Computed values

| Formula | Theory | Hf-N separation at the saddle point for the dissociating bond [Å] | Imaginary frequency of the transition state (magnitude, rigid slab) [cm-1] | net atomic Bader charges summed over the adsorbate in the transition state [e] | Zero-point energy correction to the forward activation energy [eV] |
|---|---|---|---|---|---|
| reaction Hf(HN(CH3)2)(N(CH3)2)2(NH)* → Hf(N(CH3)2)2(NH)* + HN(CH3)2* on Hf/N-terminated HfN(100) | rev-vdW-DF2 | 3.14 | 53 | -0.66 | -0.02 |